First-principles data

PtCs3O2 (No. 136) / MACE-MPA-0 (machine-learned potential) (remark: without LO-TO splitting) / highest zone-center phonon frequency: 516 cm⁻¹
PtBrCl (No. 9), +1% biaxial strain in the (010) plane / HSE06@PBE / calculated smallest direct gap: 2.540 eV